Computed values

Zr2ZnGa in #11
functional: r²SCAN
interband ε2 at 0.5 eV: 38
interband ε2 at 0.75 eV: 26
interband ε2 at 1 eV: 20
interband ε2 at 1.25 eV: 18
interband ε2 at 1.5 eV: 14
interband ε2 at 2 eV: 13

Y4Ru2Au in #166
functional: r²SCAN
interband ε2 at 0.5 eV: 50
interband ε2 at 0.75 eV: 44
interband ε2 at 1 eV: 38
interband ε2 at 1.25 eV: 27
interband ε2 at 1.5 eV: 32
interband ε2 at 2 eV: 18

BaAu5Ge2 in #71
functional: r²SCAN
interband ε2 at 0.5 eV: 39
interband ε2 at 0.75 eV: 34
interband ε2 at 1 eV: 22
interband ε2 at 1.25 eV: 17
interband ε2 at 1.5 eV: 19
interband ε2 at 2 eV: 19

MgPd6As in #123
functional: r²SCAN
interband ε2 at 3 eV: 13
interband ε2 at 5 eV: 6.1

Zr2Nb3Ru in P63/mmc
functional: r²SCAN
interband ε2 at 0.5 eV: 82
interband ε2 at 0.75 eV: 66
interband ε2 at 1 eV: 61
interband ε2 at 1.25 eV: 52
interband ε2 at 1.5 eV: 43
interband ε2 at 2 eV: 28

K2NiBr6 in #225
functional: r2SCAN+U+rVV10
interband ε2 at 0.5 eV: 19
interband ε2 at 0.75 eV: 16
interband ε2 at 1 eV: 8.0
interband ε2 at 1.25 eV: 2.0
interband ε2 at 1.5 eV: 0.98
interband ε2 at 2 eV: 0.71

ZrCo4Zn in #216
functional: r²SCAN
interband ε2 at 3 eV: 16
interband ε2 at 5 eV: 9.6

BaIn2Bi in P4/mmm
functional: r2SCAN+rVV10
interband ε2 at 0.5 eV: 83
interband ε2 at 0.75 eV: 72
interband ε2 at 1 eV: 49
interband ε2 at 1.25 eV: 27
interband ε2 at 1.5 eV: 23
interband ε2 at 2 eV: 16

Sc3Rh4Si4 in Immm
functional: r²SCAN
interband ε2 at 0.5 eV: 33
interband ε2 at 0.75 eV: 33
interband ε2 at 1 eV: 29
interband ε2 at 1.25 eV: 30
interband ε2 at 1.5 eV: 24
interband ε2 at 2 eV: 20

SrPdAl3 in #63
functional: r²SCAN
interband ε2 at 3 eV: 10
interband ε2 at 5 eV: 5.1

DyGa3 in R-3m
functional: r²SCAN
interband ε2 at 3 eV: 16
interband ε2 at 5 eV: 7.8

Sc6BiSb2Te3 in #12
functional: r2SCAN+rVV10
interband ε2 at 0.5 eV: 8.3
interband ε2 at 0.75 eV: 4.2
interband ε2 at 1 eV: 5.1
interband ε2 at 1.25 eV: 7.1
interband ε2 at 1.5 eV: 7.9
interband ε2 at 2 eV: 8.7

YbPdAl in #62
functional: r²SCAN
interband ε2 at 0.5 eV: 76
interband ε2 at 0.75 eV: 71
interband ε2 at 1 eV: 41
interband ε2 at 1.25 eV: 31
interband ε2 at 1.5 eV: 20
interband ε2 at 2 eV: 19

Zr4Au3 in #139
functional: r²SCAN
interband ε2 at 3 eV: 14
interband ε2 at 5 eV: 8.6

Hf2InP in #160
functional: r²SCAN
interband ε2 at 3 eV: 15
interband ε2 at 5 eV: 10

ZrPdCuSi2 in #119
functional: r²SCAN
interband ε2 at 0.5 eV: 79
interband ε2 at 0.75 eV: 37
interband ε2 at 1 eV: 19
interband ε2 at 1.25 eV: 17
interband ε2 at 1.5 eV: 18
interband ε2 at 2 eV: 21

Ta4AuZnC2 in #187
functional: r²SCAN
interband ε2 at 0.5 eV: 40
interband ε2 at 0.75 eV: 40
interband ε2 at 1 eV: 41
interband ε2 at 1.25 eV: 37
interband ε2 at 1.5 eV: 24
interband ε2 at 2 eV: 19

MgTi2W in #123
functional: r²SCAN
interband ε2 at 0.5 eV: 55
interband ε2 at 0.75 eV: 27
interband ε2 at 1 eV: 31
interband ε2 at 1.25 eV: 33
interband ε2 at 1.5 eV: 32
interband ε2 at 2 eV: 22

Au4Zn4Sn in #87
functional: r²SCAN
interband ε2 at 0.5 eV: 113
interband ε2 at 0.75 eV: 83
interband ε2 at 1 eV: 66
interband ε2 at 1.25 eV: 48
interband ε2 at 1.5 eV: 34
interband ε2 at 2 eV: 19

AgBiO3 in C2/m
functional: r²SCAN
interband ε2 at 3 eV: 3.0
interband ε2 at 5 eV: 2.3

Ag6Se2F in #12
functional: r²SCAN
interband ε2 at 3 eV: 10
interband ε2 at 5 eV: 6.4

CaPt2AuO6 in Cmmm
functional: r²SCAN
interband ε2 at 3 eV: 5.4
interband ε2 at 5 eV: 7.2

Pt2AuZn5 in I4/mmm
functional: r²SCAN
interband ε2 at 3 eV: 7.5
interband ε2 at 5 eV: 5.9

CaIr2Ge2 in #129
functional: r²SCAN
interband ε2 at 0.5 eV: 52
interband ε2 at 0.75 eV: 47
interband ε2 at 1 eV: 36
interband ε2 at 1.25 eV: 28
interband ε2 at 1.5 eV: 28
interband ε2 at 2 eV: 15

HfNi5P4 in #71
functional: r²SCAN
interband ε2 at 3 eV: 12
interband ε2 at 5 eV: 9.8

La2Pd4Pt2Ge in I4/mmm
functional: r²SCAN
interband ε2 at 3 eV: 13
interband ε2 at 5 eV: 7.5

BaSr2Zn3 in P4/mmm
functional: r²SCAN
interband ε2 at 3 eV: 3.5
interband ε2 at 5 eV: 3.6

MgPd5Al6 in #65
functional: r²SCAN
interband ε2 at 3 eV: 11
interband ε2 at 5 eV: 6.1

Pr4C2Cl5 in #71
functional: r²SCAN
interband ε2 at 0.5 eV: 5.8
interband ε2 at 0.75 eV: 2.4
interband ε2 at 1 eV: 1.1
interband ε2 at 1.25 eV: 0.28
interband ε2 at 1.5 eV: 0.50
interband ε2 at 2 eV: 4.6

Ti2VIr in #131
functional: r²SCAN
interband ε2 at 0.5 eV: 79
interband ε2 at 0.75 eV: 61
interband ε2 at 1 eV: 45
interband ε2 at 1.25 eV: 42
interband ε2 at 1.5 eV: 44
interband ε2 at 2 eV: 32

WNi2Ir2 in #12
functional: r²SCAN
interband ε2 at 0.5 eV: 105
interband ε2 at 0.75 eV: 60
interband ε2 at 1 eV: 44
interband ε2 at 1.25 eV: 38
interband ε2 at 1.5 eV: 37
interband ε2 at 2 eV: 34

Hf5C4O in #12
functional: r²SCAN
interband ε2 at 3 eV: 8.4
interband ε2 at 5 eV: 8.2